Calculated properties

trigonal GeSi5 (space group P3m1) (-0.75% biaxial strain parallel to (0001)) was studied in DFT-r2SCAN, where its strain energy equals 1.681 meV per atom and its average in-plane stress (σ_xx + σ_yy)/2 (tensile > 0) equals -1.737 GPa.
Within rev-vdW-DF2, orthorhombic Ga3AlAs2Sb2 (space group Pmm2) (+0.8% biaxial strain parallel to (100)) (remark: doubtful: the cell isn't fully relaxed) is found to have a strain energy of 0.988 meV per atom and an average in-plane stress (σ_xx + σ_yy)/2 (tensile > 0) of 0.719 GPa.
rhombohedral SnHfO3 (space group R3m) (-3% biaxial strain parallel to (0001)) was studied in DFT-PBEsol, where its strain energy equals 23.96 meV per atom and its average in-plane stress (σ_xx + σ_yy)/2 (tensile > 0) equals -9.033 GPa.
Ca2SnGeSe4 (space group P2/m) (-2.25% biaxial strain in the (001) plane, other dimensions held) was studied in DFT-PBEsol, where its strain energy equals 10.07 meV per atom and its average in-plane stress (σ_xx + σ_yy)/2 (tensile > 0) equals -2.991 GPa.